Simulation summary

- Rh4BaSO7 (Cm), middle one of the dopant pairs: OFR2 (remark: doubtful: it includes the strain energy of another functional's geometry) pair interaction energy (negative = attractive) 0.276 eV
- Ga2Ag4LaCa5 (Cmmm), dopants on nearby sites: r2SCAN (remark: doubtful) pair interaction energy (negative = attractive) 0.020 eV
- Ga7SeN8 (Cm), middle one of the dopant pairs: HSE12s (remark: doubtful: it includes the strain energy of another functional's geometry) pair interaction energy (negative = attractive) -1.521 eV
- Sn2Bi10Se9O12 (P1), close pair: r2SCAN (remark: doubtful: the cells may differ in a second way, such as a distortion that only some of them made, so their differences needn't come from the stated change) pair interaction energy (negative = attractive) -0.787 eV
- Ta9Zn2Pd25 (C2), far pair: r²SCAN+SOC (remark: doubtful: it includes the strain energy of another functional's geometry) pair interaction energy (negative = attractive) 0.446 eV
- Bi2Rh7NiMg10 (I4/mmm), dopants on nearby sites: LDA (remark: doubtful: it includes the strain energy of another functional's geometry) pair interaction energy (negative = attractive) 0.046 eV
- Y8SbB18 (C2/m), dopants on nearby sites: r²SCAN+SOC (remark: doubtful: it includes the strain energy of another functional's geometry) pair interaction energy (negative = attractive) 0.018 eV
- Pd3Pt3S11Cl (Cm), dopants on nearby sites: HSE06+D3(BJ) (remark: doubtful: it includes the strain energy of another functional's geometry) pair interaction energy (negative = attractive) 0.250 eV
- Sc3Ru3ZnGa8 (R3m), middle pair: r2SCAN (remark: doubtful: the cell, or its vacuum, may be too small for this result) pair interaction energy (negative = attractive) 0.258 eV
- ordered Mg2.5Zn6.5Pt10Sn (I4), dopants on nearby sites: HSE12 (remark: doubtful: it includes the strain energy of another functional's geometry) pair interaction energy (negative = attractive) 0.214 eV
- W13TaTi4 (Cm), pair in the far arrangement: EAM (force field) (remark: doubtful: the cells may differ in a second way, such as a distortion that only some of them made, so their differences needn't come from the stated change) pair interaction energy (negative = attractive) 0.078 eV
- Al5SiAs2Sb4 (P1), close pair: OFR2 (remark: doubtful: it includes the strain energy of another functional's geometry) pair interaction energy (negative = attractive) 0.036 eV
- Ga9TeSe5S3 (P31m), middle pair: LDA (remark: doubtful: it includes the strain energy of another functional's geometry) pair interaction energy (negative = attractive) 0.002 eV
- Ir4SeO7 (P1), middle pair: PET-OMat-S (machine-learned potential) pair interaction energy (negative = attractive) -0.645 eV
- BiRh9P5 (P1), middle one of the dopant pairs: HISS (remark: doubtful: it includes the strain energy of another functional's geometry) pair interaction energy (negative = attractive) 0.467 eV
- Sc6Te5BrS6 (C2/m), dopants on nearby sites: LDA (remark: doubtful: it includes the strain energy of another functional's geometry) pair interaction energy (negative = attractive) -0.950 eV